{"formula": "a vacancy of Mo in free-standing monolayer MoS2 (2H) under 2% biaxial tension", "xc": "r2SCAN+rVV10+SOC", "remark": "such values missed their lab check", "trap level Et − Ev (-/2-) [eV]": 1.67, "trap depth Ec − Et (-/2-) [eV]": -0.38, "ε(-1/-2) − E_vac [eV]": -4.34}
{"formula": "diamond cubic silicon", "case": "Fe_Si, overall spin moment 3 μB when the defect charge is +1, 4 μB when it is 0", "lab value": "Si (Fd-3m): defect level above the valence band = 0.4 eV (for Fe, donor, heat-treatment centre attributed mostly to Fe), defect level below the conduction band = 0.7 eV (for Fe, donor)", "xc": "HSE", "remark": "the spin is unsure", "trap level Et − Ev (+/0) [eV]": 0.10, "trap depth Ec − Et (+/0) [eV]": 1.04}
{"formula": "an adatom of Zr on free-standing monolayer 2H-WS2", "xc": "HSE", "remark": "such values missed their lab check", "trap level Et − Ev (2+/+) [eV]": 0.40, "trap depth Ec − Et (2+/+) [eV]": 1.96, "ε(+2/+1) − E_vac [eV]": -5.71}
{"formula": "ordered Hf₀.₅Zr₀.₅O₂", "sg": "Cmmm", "case": "Taᵢ", "xc": "DD-RSH-CAM", "remark": "a lower state may be missing; spin-orbit coupling matters here, and is left out; less sure for a partly filled d or f shell; a charge may not be stable; this method missed its lab check", "trap level Et − Ev (+/0) [eV]": 5.18, "trap depth Ec − Et (+/0) [eV]": 1.27}
{"formula": "wurtzite zinc oxide", "sg": "P6₃mc", "case": "Ir_Zn", "xc": "G0W0 from r2SCAN + r2SCAN relaxation energies", "remark": "spin-orbit coupling matters here, and is left out; less sure for a partly filled d or f shell; an unsure finite-size correction; the host's gap may be too narrow; not converged with the cell's size; not checked against measurements", "trap level Et − Ev (3+/2+) [eV]": 0.77}
{"formula": "ZB indium phosphide", "case": "Au_In, overall spin moment 3 μB when the defect charge is +1, 2 μB when it is 0", "lab value": "InP (F-43m): defect level below the conduction band = 0.55 eV (for Au, donor, isolated substitutional, DLTS), defect level below the conduction band = 0.55 eV (for Au, donor, substitutional, DLTS)", "xc": "r²SCAN", "remark": "the spin is unsure; one charge would lose its carrier to a band; this method missed its lab check", "trap level Et − Ev (+/0) [eV]": -0.03, "trap depth Ec − Et (+/0) [eV]": 1.06}
{"formula": "O interstitial in an amorphous In-Zn mixed oxide (In:Zn = 1:1 by moles of metal)", "case": "at a site where it rests at charge 0 as a peroxide ion, with O bonded to Zn at 2.08 Å, In at 2.18 Å, and O bonded to Zn at 1.96 Å, In at 2.19 Å, Zn at 2.36 Å", "xc": "HSE", "remark": "a learned potential made the glass; not checked against measurements, and a related check on crystals missed; one site in one model", "trap level Et − Ev (0/2-) [eV]": 1.43}
{"formula": "isolated carbon adatom on an unsupported 2H-MoTe₂ monolayer", "xc": "HSE", "remark": "the same atoms are lower as another defect; such values missed their lab check", "trap level Et − Ev (2+/+) [eV]": -0.12, "trap depth Ec − Et (2+/+) [eV]": 1.69, "ε(+2/+1) − E_vac [eV]": -5.34, "trap level Et − Ev (+/0) [eV]": 0.55, "trap depth Ec − Et (+/0) [eV]": 1.02, "ε(+1/0) − E_vac [eV]": -4.67}
{"formula": "β-Si3N4", "sg": "P63/m", "case": "interstitial Ir, in its lowest form at each charge", "xc": "r²SCAN", "remark": "not checked against measurements", "trap level Et − Ev (0/-) [eV]": 2.55, "pressure coefficient of the (0/-1) charge transition level with respect to the valence band edge [meV/GPa]": 2, "linear pressure coefficient of E_CBM − ε(0/-1) [meV/GPa]": 12}
{"formula": "an extra Rh atom in amorphous Al2O3", "case": "mean over cells' lowest sites", "xc": "DD-PBE0 on r2SCAN geometries", "remark": "not checked against measurements; a learned potential made the glass", "trap level Et − Ev (3+/2+) [eV]": 2.17, "trap level Et − Ev (2+/+) [eV]": 3.41, "trap level Et − Ev (+/0) [eV]": 4.57, "trap level Et − Ev (0/-) [eV]": 5.15}
{"formula": "O on an outer site of N in free-standing monolayer MoSi2N4", "xc": "HSE", "remark": "depends on the cell's size; the carrier is lower when delocalised; such values missed their lab check", "trap level Et − Ev (0/-) [eV]": 2.67, "trap depth Ec − Et (0/-) [eV]": -0.39, "ε(0/-1) − E_vac [eV]": -3.12}
{"formula": "extra Mo atom in H-free amorphous silicon oxycarbide with 9% C", "case": "mean over the most stable site of each cell", "xc": "r2SCAN+rVV10 on r2SCAN geometries", "remark": "not checked against measurements; the glass is a bond-switching model", "trap level Et − Ev (2+/+) [eV]": 1.56, "trap level Et − Ev (+/0) [eV]": 2.26}